| Formula | Space group | Method | Remark | Result |
|---|---|---|---|---|
| CaHf2F11 | No. 72 | r²SCAN | has imaginary modes; without LO-TO splitting | highest phonon wavenumber at q = 0 (without LO–TO splitting) 623 cm^-1 |
| GdBiO4 | No. 14 | r²SCAN | - | Gd RMS displacement per axis at 298 K 0.071 Å; Bi RMS displacement per axis at 298 K 0.060 Å; O RMS displacement per axis at 298 K 0.088 Å |
| Ba2Zn2Sb2O | No. 194 | HSE06+SOC | - | σ/τ at zero doping and T = 600 K 0.0013 ×10¹⁸ per Ω m s; σ/τ at zero doping and T = 900 K 0.037 ×10¹⁸ per Ω m s |
| Ho3GaO6 | No. 36 | r²SCAN | - | Frohlich constant for electrons 1.78; electron polaron binding energy 121 meV; electron effective mass including polaronic renormalisation 0.62 m0; hole Fröhlich coupling constant 4.58; hole polaron binding energy 325 meV; average longitudinal optical (LO) phonon energy 66 meV |